First-principles data

A two-dimensional (2D) nanosheet of HfZrS$_{2}$Se$_{2}$ was studied in GGA-PBEsol, where its computed minimum vertical band gap equals 0.567 eV.
Experimentally, unstrained WO3 (P21/c) has a smallest direct gap of 3.5 eV (direct optical gap, photoelectrochemical). tetragonal WO$_{3}$ (P4/nmm) (+1.5% biaxial strain parallel to (001)) was studied in TPSS, where its computed minimum vertical band gap equals 0.660 eV.
Pb$_{8}$S$_{7}$Se (P2/m) (-0.75% biaxial strain parallel to (001)) was studied in HSE, where its computed minimum vertical band gap equals 0.808 eV.
Within GGA-PBEsol, the bismuth tungsten oxide Bi$_{2}$WO$_{6}$ (Cmce) (+2% axial strain along [001] at fixed cross-section) is found to have a computed minimum vertical band gap of 0.871 eV.